{"compound": "tetragonal CaTiPt2In", "space_group": "I-4m2, #119", "method": "PBEsol+DMFT", "largest long-lived d-shell local moment in the paramagnetic state [μB]": 0.343, "max. instantaneous d moment [μB]": 1.650, "quasi-particle mass in units of the bare band mass": 1.182}
{"compound": "NiWP2", "space_group": "P63/mmc", "method": "PBEsol+DMFT", "largest long-lived d-shell local moment in the paramagnetic state [μB]": 0.029, "max. instantaneous d moment [μB]": 0.998, "quasi-particle mass in units of the bare band mass": 1.086}
{"compound": "rhombohedral LaAgNiZn", "space_group": "R3m, #160", "system": "cell parameters taken from LaRhNiZn", "method": "PBEsol+DMFT", "largest long-lived d-shell local moment in the paramagnetic state [μB]": 0.056, "max. instantaneous d moment [μB]": 0.954, "quasi-particle mass in units of the bare band mass": 1.121}
{"compound": "orthorhombic MnGa", "space_group": "Cmcm, #63", "system": "[100]–[010] shear strain: +3.6%", "method": "PBEsol+DMFT", "largest long-lived d-shell local moment in the paramagnetic state [μB]": 3.133, "max. instantaneous d moment [μB]": 3.382}
{"compound": "tetragonal TiCo2Al2", "space_group": "I4/mmm, #139", "system": "under an applied pressure of 2 GPa", "method": "PBEsol+DMFT", "largest long-lived d-shell local moment in the paramagnetic state [μB]": 0.548, "max. instantaneous d moment [μB]": 1.657, "quasi-particle mass in units of the bare band mass": 1.861}
{"compound": "tetragonal Ta2W2Mo", "space_group": "I4mm, #107", "method": "PBEsol+DMFT", "largest long-lived d-shell local moment in the paramagnetic state [μB]": 0.042, "max. instantaneous d moment [μB]": 1.719, "quasi-particle mass in units of the bare band mass": 1.015}
{"compound": "cubic Ca4Fe", "space_group": "Pm-3m, #221", "system": "cell parameters taken from Ca4Pt", "method": "PBEsol+DMFT", "largest long-lived d-shell local moment in the paramagnetic state [μB]": 2.058, "max. instantaneous d moment [μB]": 2.192, "quasi-particle mass in units of the bare band mass": 1.036}
{"compound": "β-manganese monoboride", "system": "(100) plane strained biaxially by +1%", "method": "PBEsol+DMFT", "largest long-lived d-shell local moment in the paramagnetic state [μB]": 1.291, "max. instantaneous d moment [μB]": 2.261, "quasi-particle mass in units of the bare band mass": 3.132}
{"compound": "trigonal MoSiC2", "space_group": "P3m1, #156", "method": "PBEsol+DMFT", "largest long-lived d-shell local moment in the paramagnetic state [μB]": 0.176, "max. instantaneous d moment [μB]": 1.742, "quasi-particle mass in units of the bare band mass": 1.124}
{"compound": "hexagonal molybdenum triselenide", "space_group": "P6322, #182", "method": "PBEsol+DMFT", "largest long-lived d-shell local moment in the paramagnetic state [μB]": 0.171, "max. instantaneous d moment [μB]": 1.807, "quasi-particle mass in units of the bare band mass": 1.073}
{"compound": "trigonal CrHfAs2", "space_group": "P-3m1, #164", "system": "(0001) plane strained biaxially by -1%", "method": "PBEsol+DMFT", "largest long-lived d-shell local moment in the paramagnetic state [μB]": 3.242, "max. instantaneous d moment [μB]": 3.500}
{"compound": "tetragonal TiAgZnGa", "space_group": "P4mm, #99", "method": "PBEsol+DMFT", "largest long-lived d-shell local moment in the paramagnetic state [μB]": 0.249, "max. instantaneous d moment [μB]": 1.690, "quasi-particle mass in units of the bare band mass": 1.221}
{"compound": "cubic TiIrZnAl", "space_group": "F-43m, #216", "method": "PBEsol+DMFT", "largest long-lived d-shell local moment in the paramagnetic state [μB]": 0.052, "max. instantaneous d moment [μB]": 1.617}
{"compound": "cubic ZrRuNiIn", "space_group": "F-43m, #216", "method": "PBEsol+DMFT", "largest long-lived d-shell local moment in the paramagnetic state [μB]": 0.126, "max. instantaneous d moment [μB]": 1.460, "quasi-particle mass in units of the bare band mass": 1.259}
{"compound": "Fe3N", "space_group": "P6322", "method": "PBEsol+DMFT", "largest long-lived d-shell local moment in the paramagnetic state [μB]": 1.235, "max. instantaneous d moment [μB]": 2.143, "quasi-particle mass in units of the bare band mass": 2.843}
{"compound": "CaCoAlSi2", "space_group": "I-4m2", "method": "PBEsol+DMFT", "largest long-lived d-shell local moment in the paramagnetic state [μB]": 0.251, "max. instantaneous d moment [μB]": 1.370, "quasi-particle mass in units of the bare band mass": 1.334}
{"compound": "orthorhombic RhPtAl2", "space_group": "Pmmm, #47", "method": "PBEsol+DMFT", "largest long-lived d-shell local moment in the paramagnetic state [μB]": 0.036, "max. instantaneous d moment [μB]": 1.109, "quasi-particle mass in units of the bare band mass": 1.028}
{"compound": "tetragonal Fe4Ga3", "space_group": "I4/mmm, #139", "system": "cell parameters taken from Fe4Al3", "method": "PBEsol+DMFT", "largest long-lived d-shell local moment in the paramagnetic state [μB]": 1.615, "max. instantaneous d moment [μB]": 2.251}
{"compound": "LaCuO3", "space_group": "R-3c", "system": "+2.4% uniaxial strain along [11-20], other dimensions held", "method": "PBEsol+DMFT", "largest long-lived d-shell local moment in the paramagnetic state [μB]": 0.106, "max. instantaneous d moment [μB]": 0.938, "quasi-particle mass in units of the bare band mass": 1.326}
{"compound": "monoclinic Ni4TeS3", "space_group": "Pm, #6", "method": "PBEsol+DMFT", "largest long-lived d-shell local moment in the paramagnetic state [μB]": 0.108, "max. instantaneous d moment [μB]": 1.087, "quasi-particle mass in units of the bare band mass": 1.329}
{"compound": "triclinic LiSrCuCl3F3", "space_group": "P1, #1", "method": "PBEsol+DMFT", "remark": "not the ground state", "largest long-lived d-shell local moment in the paramagnetic state [μB]": 0.917, "max. instantaneous d moment [μB]": 1.057}
{"compound": "trigonal Zr2TiVN4", "space_group": "P3m1, #156", "method": "PBEsol+DMFT", "largest long-lived d-shell local moment in the paramagnetic state [μB]": 0.364, "max. instantaneous d moment [μB]": 1.759, "quasi-particle mass in units of the bare band mass": 1.222}
{"compound": "L12 Pd3Sn", "space_group": "Pm-3m", "method": "PBEsol+DMFT", "largest long-lived d-shell local moment in the paramagnetic state [μB]": 0.014, "max. instantaneous d moment [μB]": 0.674, "quasi-particle mass in units of the bare band mass": 1.026}
{"compound": "Co4N", "space_group": "Pm-3m", "system": "-1.5% biaxial strain in the (111) plane", "method": "PBEsol+DMFT", "largest long-lived d-shell local moment in the paramagnetic state [μB]": 1.707, "max. instantaneous d moment [μB]": 1.916, "quasi-particle mass in units of the bare band mass": 3.305}